Computed values

Calculations on Al2B2Sb3As in Cm with rev-vdW-DF2 yield a density of states N(E) averaged over approximately E_F ± 0.4 eV of 0.120 states/eV per atom. Calculations on cadmium incorporated on the gallium sublattice in pentamagnesium digallide in C2/c (1 in 8) with AM05 yield a density of states N(E) averaged over approximately E_F ± 0.4 eV of 0.340 states/eV per atom. Calculations on GeSi6C in Amm2 with r2SCAN+rVV10 yield a density of states N(E) averaged over approximately E_F ± 0.4 eV of 0.098 states/eV per atom. Calculations on NpRh2Ge2 in I4/mmm with optB86b-vdW yield a density of states N(E) averaged over approximately E_F ± 0.4 eV of 1.584 states/eV per atom, a near-E_F spin polarization of 68.08 % and a maximum spin magnetic moment on a single atom of 3.800 Bohr magnetons. With GGA-PBEsol, we obtain for a neutral strontium antisite on the indium site in SrPd4In in F-43m (24-atom cell) a density of states N(E) averaged over approximately E_F ± 0.4 eV of 0.452 states/eV per atom. Calculations on L11 PtCu in R-3m with HSE yield a density of states N(E) averaged over approximately E_F ± 0.4 eV of 0.297 states/eV per atom. Calculations on sulfur incorporated on the tellurium sublattice (site 1 of 3) in Pt2Te3 in R-3m (16.7% S) with HSE yield a density of states N(E) averaged over approximately E_F ± 0.4 eV of 0.224 states/eV per atom. With HSE, we obtain for a neutral germanium antisite on the indium site in Ge2BiInTe5 in P3m1 (36-atom cell) a density of states N(E) averaged over approximately E_F ± 0.4 eV of 0.158 states/eV per atom. With r²SCAN, we obtain for a neutral B interstitial in Sc2CrPt9 in P4/mmm (24-atom cell) a density of states N(E) averaged over approximately E_F ± 0.4 eV of 0.658 states/eV per atom, a near-E_F spin polarization of 32.87 %, a total magnetization of the cell of 6.239 Bohr magnetons and a maximum spin magnetic moment on a single atom of 3.461 Bohr magnetons. Calculations on a neutral Pd vacancy in Y2PdAg in P4/mmm (32-atom cell) with r2SCAN+SOC yield a density of states N(E) averaged over approximately E_F ± 0.4 eV of 0.693 states/eV per atom. Calculations on a neutral calcium monovacancy in Ca2Cu3Ga in P63/mmc (36-atom cell) with GGA-PBEsol yield a density of states N(E) averaged over approximately E_F ± 0.4 eV of 0.477 states/eV per atom. Calculations on Au substituting for Ti in L12 TiPt3 in Pm-3m (25% Au) with TM yield a density of states N(E) averaged over approximately E_F ± 0.4 eV of 0.595 states/eV per atom. Calculations on copper incorporated on the platinum sublattice in PtPdSn4 in P4/mmm (1 in 4) with GGA-PBEsol yield a density of states N(E) averaged over approximately E_F ± 0.4 eV of 0.380 states/eV per atom. Calculations on a neutral copper antisite on the iridium site in NbIrCu4 in F-43m (24-atom cell) with r2SCAN+SOC yield a density of states N(E) averaged over approximately E_F ± 0.4 eV of 0.419 states/eV per atom. With HSE, we obtain for a neutral As vacancy (site 1 of 3) in Y6PAs5 in C2/m (36-atom cell) a density of states N(E) averaged over approximately E_F ± 0.4 eV of 0.141 states/eV per atom. Calculations on Co2RuNiCu3 in Amm2 with GGA-PBEsol yield a density of states N(E) averaged over approximately E_F ± 0.4 eV of 1.155 states/eV per atom, a near-E_F spin polarization of -4.44 %, a maximum spin magnetic moment on a single atom of 1.435 Bohr magnetons and a formation energy referenced to the I4mm phases of Co3NiCu3 and Ru3NiCu3 of 37.25 meV per atom. Calculations on Sb substituting for Nb in Nb3Au in Pm-3n (2.08% Sb) with r2SCAN+SOC yield a density of states N(E) averaged over approximately E_F ± 0.4 eV of 1.047 states/eV per atom. With r²SCAN, we obtain for Fe4Ru8MgInGa2 in I4/mmm a density of states N(E) averaged over approximately E_F ± 0.4 eV of 0.782 states/eV per atom, a near-E_F spin polarization of 50.98 % and a maximum spin magnetic moment on a single atom of 3.080 Bohr magnetons. With GGA-PBEsol, we obtain for a neutral Ni-on-Pt antisite in Hf3Pt2NiAl3 in P31m (27-atom cell) a density of states N(E) averaged over approximately E_F ± 0.4 eV of 0.388 states/eV per atom. With HSE12, we obtain for nitrogen incorporated on the carbon sublattice (site 2 of 2) in TiMoC in R3m (1 in 8) a density of states N(E) averaged over approximately E_F ± 0.4 eV of 0.385 states/eV per atom. With HSEsol, we obtain for platinum incorporated on the copper sublattice (next to 5 In and 9 Ni) in Ni5Cu3In4 in P3m1 (1 in 9) a density of states N(E) averaged over approximately E_F ± 0.4 eV of 0.371 states/eV per atom. With HSE, we obtain for copper incorporated on the silver sublattice in NbAgIn2 in P4/mmm (1 in 8) a density of states N(E) averaged over approximately E_F ± 0.4 eV of 0.226 states/eV per atom. With r2SCAN+SOC, we obtain for gold incorporated on the iridium sublattice in ZrIr2Zn in Fm-3m (1 in 16) a density of states N(E) averaged over approximately E_F ± 0.4 eV of 0.315 states/eV per atom. Calculations on ZrIrP in Pnma with r²SCAN yield a density of states N(E) averaged over approximately E_F ± 0.4 eV of 0.222 states/eV per atom. With r²SCAN, we obtain for tellurium incorporated on the phosphorus sublattice in NiAs-type aluminum monophosphide in P63/mmc (1 in 18) a density of states N(E) averaged over approximately E_F ± 0.4 eV of 0.066 states/eV per atom. Calculations on cadmium incorporated on the silver sublattice in Ag2Zn7 in P-31m (1 in 6) with EV93 yield a density of states N(E) averaged over approximately E_F ± 0.4 eV of 0.308 states/eV per atom. Calculations on a neutral cobalt antisite on the manganese site in MnRhCoZn in F-43m (32-atom cell) with r²SCAN yield a density of states N(E) averaged over approximately E_F ± 0.4 eV of 0.815 states/eV per atom, a near-E_F spin polarization of -36.19 %, a total magnetization of the cell of 42.05 Bohr magnetons and a maximum spin magnetic moment on a single atom of 3.670 Bohr magnetons. Calculations on a neutral Sn vacancy in Ti6GaSn2 in P31m (27-atom cell) with SCAN+rVV10 yield a density of states N(E) averaged over approximately E_F ± 0.4 eV of 1.062 states/eV per atom. Calculations on tungsten incorporated on the niobium sublattice in Ta5NbRh2 in P-4m2 (1 in 4) with HISS yield a density of states N(E) averaged over approximately E_F ± 0.4 eV of 0.471 states/eV per atom. Calculations on Pd6Ag5Sn in P2/m with GGA-PBEsol yield a density of states N(E) averaged over approximately E_F ± 0.4 eV of 0.321 states/eV per atom. Calculations on Hf2TaSe3Te3 in P3m1 with vdW-DF3-opt2 yield a density of states N(E) averaged over approximately E_F ± 0.4 eV of 0.375 states/eV per atom. Calculations on P substituting for B (7-fold site) in NiB4 in R-3m (1 in 52) with r²SCAN yield a density of states N(E) averaged over approximately E_F ± 0.4 eV of 0.165 states/eV per atom.